Task: estimate the r²SCAN result for tetragonal Cd4Pt2Ba (P4_2/mnm).
Answer: colour CIELAB (L*) 80, colour CIELAB (a*) 6, colour CIELAB (b*) 6 and colour CIELAB (C*) 8

Q: What does r²SCAN give for orthorhombic GaPt6La2Si (Pmmn)?
A: The colour CIELAB (L*) is 78, the colour CIELAB (a*) is -1, the colour CIELAB (b*) is 4 and the colour CIELAB (C*) is 4.

Q: What does r²SCAN give for tetragonal Co4YGe6 (I-42m)?
A: The colour CIELAB (L*) is 77, the colour CIELAB (a*) is -1, the colour CIELAB (b*) is 2 and the colour CIELAB (C*) is 2.

Q: What does r²SCAN give for monoclinic Ga5ZnAg4 (C2/m)?
A: The colour CIELAB (L*) is 90, the colour CIELAB (a*) is 0.00, the colour CIELAB (b*) is 6 and the colour CIELAB (C*) is 6.

Task: estimate the r²SCAN result for cubic IrZrMg2 (F-43m).
Answer: colour CIELAB (L*) 79, colour CIELAB (a*) -2, colour CIELAB (b*) -5 and colour CIELAB (C*) 5

Task: estimate the r²SCAN result for tetragonal Pd3ScCa2 (P4/mmm).
Answer: colour CIELAB (L*) 81, colour CIELAB (a*) 6, colour CIELAB (b*) 14 and colour CIELAB (C*) 15

Task: estimate the r²SCAN result for orthorhombic Sn4Pd4Y3 (Immm).
Answer: colour CIELAB (L*) 76, colour CIELAB (a*) 0.00, colour CIELAB (b*) 9 and colour CIELAB (C*) 9

Task: estimate the r²SCAN result for Sc5MgPd6 (Immm).
Answer: colour CIELAB (L*) 70, colour CIELAB (a*) 8, colour CIELAB (b*) 14 and colour CIELAB (C*) 16

Q: What does r²SCAN give for tetragonal IrNi2Nb (P4/mmm)?
A: The colour CIELAB (L*) is 85, the colour CIELAB (a*) is -1, the colour CIELAB (b*) is 4 and the colour CIELAB (C*) is 4.

Task: estimate the r²SCAN result for orthorhombic PtCu2Se4 (Imma).
Answer: colour CIELAB (L*) 75, colour CIELAB (a*) -1, colour CIELAB (b*) 3 and colour CIELAB (C*) 3

Q: What does r²SCAN give for tetragonal Sn4Pd15Ti (P4/mmm)?
A: The colour CIELAB (L*) is 85, the colour CIELAB (a*) is -1, the colour CIELAB (b*) is 4 and the colour CIELAB (C*) is 5.

Task: estimate the r²SCAN result for hexagonal RuY (P6_3/mmc).
Answer: colour CIELAB (L*) 78, colour CIELAB (a*) 1, colour CIELAB (b*) -4 and colour CIELAB (C*) 4

Q: What does r²SCAN give for tetragonal GaPt4MgSc2 (P4/mmm)?
A: The colour CIELAB (L*) is 81, the colour CIELAB (a*) is 0.00, the colour CIELAB (b*) is 20 and the colour CIELAB (C*) is 20.

Task: estimate the r²SCAN result for orthorhombic Ga2RhY5 (Pbam).
Answer: colour CIELAB (L*) 78, colour CIELAB (a*) -1, colour CIELAB (b*) 10 and colour CIELAB (C*) 10

Task: estimate the r²SCAN result for tetragonal CoYP (I4_1md).
Answer: colour CIELAB (L*) 77, colour CIELAB (a*) -3, colour CIELAB (b*) 20 and colour CIELAB (C*) 20

Q: What does r²SCAN give for Fe5Ga (Cmmm)?
A: The colour CIELAB (L*) is 78, the colour CIELAB (a*) is 1, the colour CIELAB (b*) is 4 and the colour CIELAB (C*) is 4.